Computed values

At the r2SCAN on r2SCAN+rVV10 geometries level, a surface Pt atom (bonded to 9 Pt, and to Ti of the adsorbate; level with the adsorbate-free surface's top heavy atom; one of 2 alike) beside the adsorbed product of the step TiCl3* → TiCl2* + Cl* (earlier: TiCl4 dissociates at its bond to Cl) on uncovered (111) face of platinum (coverage 0.94 per nm²) (remark: the program warned about the relaxation's electronic state; the product may have lower forms) shows a Bader charge of Pt (ground state) of -0.06 e and a Bader charge of Pt (with the core hole, counting its charge) of 0.01 e.